DFT results

Calculations on an ultrathin sheet of BeSiCS (bilayer, parallel stacking, S over Be) with PBE+D3 yield a bilayer E_bind per unit area of 0.432 J m-2.
With DFT (PBEsol), we obtain for FePt2Ni (#47) an average DOS within approximately ±0.4 eV of the Fermi level of 1.103 states/eV per atom, a spin polarization near the Fermi level of -23.49 % and a maximum local spin moment of 2.934 μ_B.
Calculations on an ultrathin sheet of InS (double layer, 180° relative rotation, S facing a hollow of the other layer) with revPBE yield an ionization potential of 6.00 eV.
Calculations on ZrSnSe2S2 (#156) ((2,2) superlattice) with DFT-LDA yield an electron effective mass m* of 0.45 m₀.